DFT results

LDA gives Cd3ZnSe4 (Pm) a volume of 26 Å³ per atom. PBE+D3 gives tetragonal SnO (remark: doubtful: it includes the strain energy of another functional's geometry) an energy relative to the Cmc21 structure of -127.9 meV/atom. HSE06@PBE predicts that Ba3B2As4 (P212121) (pressurized to 6 GPa) has a theoretical smallest direct gap of 1.216 eV. PET-OMat-S+D3(BJ) (machine-learned potential) predicts that Na2CdSe2 (Ibam) has an energy of formation of -0.9 eV per atom. GFN1-xTB (tight binding) gives TiS2 (P-3m1) (remark: doubtful: it relaxed to a cell whose proportions differ from the given one's by over 8%) a density of states within about 0.2 eV of the Fermi level of 0.361 states/eV per atom and a mean Fermi velocity of 1.003 10⁵ m/s. rev-vdW-DF2 predicts that InB7N8 (Cmm2) has a volume of 10 Å³ per atom. PBEsol gives HfTiGe2 (Amm2) a longest distance from Ti to its first shell of neighbours of 3.080 Å. Measurements on Al0.25Ga0.25In0.5P (alloy, F-43m) find a band gap of 2.25 eV (disordered alloy, at direct-indirect crossover composition). r2SCAN+rVV10 gives In2GaAlP4 (Cm) a theoretical band gap of 1.6 eV. PBE predicts that NbCrPb (P-62m) has a net moment of 0.7 μB per atom. PBE+U predicts that a free-standing 2D crystal of Cr4S3OBr4 (in-plane εxx = εyy = +1%) (remark: doubtful) has an electron affinity of 5.4 eV. PBE gives InGa7P5As3 (Cm) an energy of formation of -0.4 eV per atom. PET-OMAD-S (machine-learned potential) gives Sc3NbN4 (Pm-3m) (lattice parameters set to HfSc3N4 values) a lowest optical phonon at the zone centre (negative if imaginary) of 209.6 cm⁻¹.